DFT results

Q: What does HSE06-D3(BJ)//r²SCAN+rVV10 give for the etch step (*Si)3Si• + HF(g) → (*Si)3SiF + H(g) (the dangling bond taking F from HF) on mono-H-terminated Si(111), one H per top-layer Si (A = 1.15 nm² per surface cell) (remark: not checked against measurements)?
A: The adsorption energy before reaction (negative if bound) is -0.17 eV and the reaction energy (from the separated reactants to the separated products) is 0.26 eV.

Task: estimate the r²SCAN+rVV10 result for the reaction SiCl2(g) → SiCl2* (addition to dangling bonds; the Si atom bridges the two sites) at an atom of a step's edge and the lower terrace's nearest (bare Si and bare C) on otherwise hydrogen-covered (000-1) face of 4H-SiC with bilayer steps (lateral cell area of 2.62 nm²) (remark: not checked against measurements; one of the step's bonds has already formed).
Answer: adsorption energy before reaction (negative if bound) -1.79 eV

Task: estimate the r²SCAN+rVV10 result for the etch step *Hf + *OH + HI(g) → *Hf-I + H2O(g) (HI turning OH into H2O) on hydroxylated m-HfO₂(001) [7.6 bridging OH nm⁻²] (A = 1.06 nm² per surface cell) (remark: not checked against measurements).
Answer: adsorption energy before reaction (negative if bound) -0.48 eV, reaction energy (from the separated reactants to the separated products) 0.29 eV, reaction energy (from the separated reactants to the adsorbed products, before desorption) -0.98 eV and desorption energy of the gaseous product 1.27 eV

Task: estimate the RPBE//r²SCAN+rVV10 result for the reaction N-H* + SiMe3(NMe2) → N-SiMe3* + HNMe2 (first ligand exchange) on amorphous Si3N4 with 4.3 NH2 and 4.3 NH per nm² (lateral cell area of 1.16 nm²) (remark: not checked against measurements; one patch of a glass that a learned potential made).
Answer: adsorption energy before reaction (negative if bound) 0.33 eV and reaction energy (from the separated reactants to the separated products, at the best site found) -0.05 eV

Task: estimate the RPBE//r²SCAN+rVV10 result for the reaction O-H* + SiMe3(NC4H8) → O-SiMe3* + pyrrolidine (first ligand exchange) on hydroxylated α-Al₂O₃(0001) surface (15.3 bridging OH nm⁻²) (lateral cell area of 1.37 nm²) (remark: not checked against measurements).
Answer: adsorption energy before reaction (negative if bound) 0.46 eV, reaction energy (from the separated reactants to the separated products) 0.39 eV, reaction energy (from the separated reactants to the adsorbed products, before desorption) 0.70 eV and desorption energy of the gaseous product -0.32 eV

Q: What does HSE06-D3(BJ)//r²SCAN+rVV10 with a CCSD(T) cluster correction give for the reaction BCl3 → BCl2* + Cl* (dissociative adsorption) on fully dehydroxylated α-quartz SiO₂(0001) surface terminated by siloxane bridges (lateral cell size 1.44 nm²) (remark: not checked against measurements)?
A: The adsorption energy before reaction (negative if bound) is -0.40 eV.

Task: estimate the RPBE//r²SCAN+rVV10 result for the reaction SiH3Cl(g) → SiH2Cl* + H* (dissociative adsorption; SiH2Cl goes to the Ge atom and H to the Si atom) at neighbouring atoms of two dimers in one row (bare Si and bare Ge) on clean Si(001)-2×1 (2.36 nm² cell) (remark: not checked against measurements).
Answer: adsorption energy before reaction (negative if bound) 0.15 eV

Task: estimate the RPBE//r²SCAN+rVV10 result for the reaction GaCH3(g) + NH2* → NH(GaH(CH3))* (insertion in a surface bond) at a surface Ga atom on H-precovered GaN(0001), reaction site excepted (H adatoms at 0.75 per surface atom, one of them on an adjacent Ga, 1.05 nm² cell) (remark: not checked against measurements; the surface rearranged as it relaxed).
Answer: adsorption energy before reaction (negative if bound) -2.09 eV and reaction energy (from the separated reactants to the product) -1.21 eV

Q: What does rev-vdW-DF2//r²SCAN+rVV10 give for the reaction N-H* + SiH3(NiPr2) → N-SiH3* + HNiPr2 (first ligand exchange) on AlN(10-10), with one NH2 on each top Al and one H on each top N (0.93 nm² cell) (remark: not checked against measurements)?
A: The adsorption energy before reaction (negative if bound) is -0.46 eV, the reaction energy (from the separated reactants to the separated products) is -0.16 eV, the reaction energy (from the separated reactants to the separated products, at the best site found) is -0.32 eV, the reaction energy (from the separated reactants to the adsorbed products, before desorption) is -0.42 eV and the desorption energy of the gaseous product is 0.26 eV.

Task: estimate the ωB97M-V//r²SCAN+rVV10 result for the reaction SiMe3(NMe2) → SiMe3* + NMe2* (dissociative adsorption) on bare rutile TiO2(110) (lateral cell area of 1.15 nm²) (remark: not checked against measurements; sensitive to the slab's thickness).
Answer: adsorption energy before reaction (negative if bound) -1.27 eV and reaction energy (from the separated reactants to the product) -2.16 eV

Task: estimate the RPBE//r²SCAN+rVV10 result for the reaction Ge2H6(g) → GeH3* + GeH3* (dissociative adsorption) at the two atoms of one dimer (bare Si and bare Si) on Si(001)-(2×1):H with one Sb atom immediately below the reaction site, which is itself not part of the H coverage (lateral cell area of 2.36 nm²) (remark: not checked against measurements).
Answer: adsorption energy before reaction (negative if bound) 0.36 eV and reaction energy (from the separated reactants to the product) -0.98 eV